DFT results

Q: What does r2SCAN give for the Pt-Cu-Zn compound PtCu3Zn (C2/m)?
A: The plasma energy is 6.68 eV, the root-mean-square Fermi velocity is 8.40 ×10⁵ m/s, the resistivity–mean free path product (ρλ) is 9.60 ×10⁻¹⁶ Ω m², the minimum plasma frequency is 6.28 eV, the largest principal value of ωp is 7.17 eV and the product of bulk resistivity and mean free path (ρ0λ) along the optimal axis is 8.62 ×10⁻¹⁶ Ω m².

Task: estimate the r2SCAN result for CaScZn4 (Pmmm).
Answer: atomic volume 18.8 Å^3/atom

Task: estimate the r2SCAN result for scandium iron germanide (ScFe6Ge4) (R-3m) (remark: metallic, and in good metals electrons carry most of the heat).
Answer: B/G 1.98, P-wave velocity VP 5.62 km/s, S-wave velocity VS 3.08 km/s, average speed of sound 3.44 km/s, θ_Debye 429 K and glass limit of κ_lat 1.2 W/(m·K)

Q: What does r²SCAN+rVV10 give for PtV2S6 (C2/m)?
A: The C44 is 29.4 GPa, the C55 is 19.6 GPa, the C66 is 13.5 GPa, the C15 is 3.8 GPa, the C25 is 4.8 GPa and the C35 is 23.9 GPa.

Task: estimate the r²SCAN+rVV10 shifted to the HSE06 gap result for thallium uranium neptunium sulfide (Tl3UNp2S6) (C2/m).
Answer: RI at 589 nm (vibration direction 3° from b) 2.33, refractive index at 589 nm for light polarized at 33° to a 2.82 and principal refractive index at 589 nm (axis inclined 15° to c) 3.07

Q: What does r²SCAN+U+rVV10 give for potassium manganese titanium chloride (KMnTiCl6) (C2/c)?
A: The energy above the ground-state hull is 9 meV atom⁻¹ and the crystallographic density Dx is 2.43 g cm⁻³.

Task: estimate the r2SCAN result for the 193Ir Mössbauer effect in lithium iridium gallium silicide (Li4Ir2GaSi) (P-4m2).
Answer: Ir isomer shift δ (vs. Ir metal) 0.88 mm/s

Task: estimate the r2SCAN result for cerium cobalt hydride (CeCoH6) (R-3m).
Answer: average Bader volume per Ce atom 18.7 Å3, average Bader volume per Co atom 10.7 Å3 and average Bader volume per H atom 5.9 Å3

Task: estimate the r2SCAN result for the Hf-Co-Au compound Hf3Co2Au (P4/mmm).
Answer: calculated Eg (with SOC) 0.00 eV

Q: What does HSE06 give for potassium manganese plutonium telluride (KMnPuTe3) (P21/m)?
A: The calculated min. direct gap is 1.86 eV.

Task: estimate the r²SCAN+rVV10 result for AuAsSe (Pca21).
Answer: 4p orbital population per Se atom (occupied states) 4.4 and Se 4p-band center vs. VBM (occupied states) -3.60 eV

Q: What does r²SCAN+rVV10 give for C20H28CuN10O8 (P-1)?
A: The 3d orbital population per Cu atom (occupied states) is 9.3, the Cu 3d-band center vs. VBM (occupied states) is -2.12 eV, the 2p orbital population per C atom (occupied states) is 2.7, the C 2p-band center vs. VBM (occupied states) is -5.63 eV, the 2p orbital population per O atom (occupied states) is 4.5 and the O 2p-band center vs. VBM (occupied states) is -3.49 eV.

Task: estimate the r2SCAN result for Sr2Zn6Ge3 (P-62m).
Answer: CIELAB lightness 77, a* value -1, color parameter b* -5 and C*ab 5

Q: What does r2SCAN give for SrReO4Cl (C2/m)?
A: The enthalpy of formation is -2.30 eV per atom.

Q: What does r2SCAN give for Mg6Zn2Sn (Immm)?
A: The 3d orbital population per Zn atom (occupied states) is 10, the occupied Zn 3d band centre relative to EF is -7.78 eV, the 5s orbital population per Sn atom (occupied states) is 1.8, the occupied Sn 5s band centre relative to EF is -7.71 eV, the 5p orbital population per Sn atom (occupied states) is 4.2 and the occupied Sn 5p band centre relative to EF is -3.02 eV.

Task: estimate the r2SCAN result for the Mg-In-Sn compound Mg2In3Sn (Fmmm).
Answer: enthalpy of formation -0.09 eV per atom

Q: What does r²SCAN+rVV10 give for C20H20N10NiO2S4 (P-1)?
A: The O quadrupolar coupling constant CQ (absolute value) is 8.58 MHz and the highest O NQR frequency is 2.54 MHz.

Task: estimate the r2SCAN result for the 119Sn Mössbauer spectrum of Cu6AlSn (Pmm2).
Answer: Sn IS vs. CaSnO3 or SnO2 1.52 mm/s, tin quadrupole splitting Δ 0.15 mm/s, electric field gradient Vzz at Sn -1.71 ×10²¹ V/m² and ηQ(Sn) 0.63

Q: What does r2SCAN give for the Rh-Pt-Sn compound Rh2PtSn4 (C2/m)?
A: The unscreened intraband plasma energy is 4.38 eV, the lowest unscreened intraband plasma energy over electric-field directions is 3.24 eV, the lowest plasmon energy is 15.78 eV, the plasmonic figure of merit −ε′/ε″ at 633 nm is 0.04, the αs (opaque sample) is 43 % and the daylight transmission at 10 nm thickness is 25 %.

Task: estimate the r2SCAN result for NiPd4Pt (C2/m).
Answer: magnetic polarization J 0.38 T and spin polarisation at the Fermi level -55 %

Task: estimate the r2SCAN result for Y5Al2Te (I4/mcm).
Answer: electronic DOS at the Fermi energy 0.86 per eV per atom

Task: estimate the r2SCAN result for the Ti-Ir compound TiIr8 (I4/mmm).
Answer: shear modulus G 202 GPa, Young modulus 507 GPa, Poisson's coefficient ν 0.26, crystallographic density Dx 20.5 g cm⁻³, bulk modulus 349 GPa and universal anisotropy 0.34

Q: What does r2SCAN give for zirconium gold nitride (Zr4AuN2) (Cmcm)?
A: The atomic volume is 16.0 Å^3/atom.

Q: What does r²SCAN+rVV10 shifted to the HSE06 gap give for Rb3LaAc2Te6 (C2/m)?
A: The refractive index at 589 nm normal to the ab plane is 2.44, the index of refraction for b-polarized light (589 nm) is 2.63 and the na(589 nm) is 2.63.

Q: What does r²SCAN+rVV10 shifted to the HSE06 gap give for rubidium scandium neptunium selenide (Rb2Sc2NpSe6) (C2/m)?
A: The calculated excess of the optical onset over the energy gap is 0.30 eV, the direct absorption edge (α = 10 μm⁻¹) is 3.09 eV, the direct absorption coefficient at 589 nm is 0.00 per μm and the limiting efficiency of a 0.5-micrometre-thick solar cell based on the direct absorption spectrum is 10.4 %.

Q: What does r²SCAN+rVV10 give for ZnBrCl (Cmc21)?
A: The shortest Zn–Cl bond length is 2.27 Å and the shortest Zn–Br bond length is 2.41 Å.

Task: estimate the r²SCAN+U result for K3NpO2F5 (I41/amd).
Answer: mean net atomic charge of K from Bader analysis 0.90 e, mean net atomic charge of Np from Bader analysis 3.04 e, mean net atomic charge of O from Bader analysis -0.93 e and mean net atomic charge of F from Bader analysis -0.78 e

Q: What does r2SCAN give for the Ni-Rh-Zn-Ga compound NiRh4ZnGa2 (P4/mmm)?
A: The C11 is 356 GPa, the C12 is 124 GPa, the C13 is 167 GPa, the C33 is 308 GPa, the C44 is 119 GPa and the C66 is 70.5 GPa.

Q: What does r2SCAN give for the V-Pd-Au compound VPd6Au5 (Cmmm)?
A: The density of states at the Fermi energy including spin-orbit interaction is 0.47 per eV per atom.

Task: estimate the r²SCAN shifted to the HSE06 gap result for Tl3DyAs2O6 (P-3m1).
Answer: ordinary index no at 589 nm (E ⊥ c) 2.25 and refractive index for 589 nm light polarised parallel to the c-axis 2.30

Task: estimate the r2SCAN result for CaPt4Au (F-43m).
Answer: imaginary part of the dielectric constant due to interband transitions at 0.5 eV 74, imaginary part of the dielectric constant due to interband transitions at 0.75 eV 57, imaginary part of the dielectric constant due to interband transitions at 1 eV 40, imaginary part of the dielectric constant due to interband transitions at 1.25 eV 35, imaginary part of the dielectric constant due to interband transitions at 1.5 eV 23 and imaginary part of the dielectric constant due to interband transitions at 2 eV 15

Q: What does HSE06 give for rubidium cerium cobalt oxide (Rb2CeCoO4) (I-4)?
A: The calculated min. direct gap is 2.81 eV.